Computed values

When Rb2ZrSeS2 (space group Cmcm) is calculated with r2SCAN+rVV10, the shear modulus is 12.0 GPa, the Young's modulus is 31.2 GPa, the Poisson ratio is 0.30, the density is 3.59 g/cm³, the hydrostatic bulk modulus is 25.0 GPa and the universal anisotropy index is 1.4. When La6Co13In (space group I4/mcm) is calculated with DFT-r2SCAN, the shear modulus is 23.5 GPa, the Young's modulus is 63.8 GPa, the Poisson ratio is 0.36, the density is 7.46 g/cm³, the hydrostatic bulk modulus is 72.2 GPa and the universal anisotropy index is 0.45.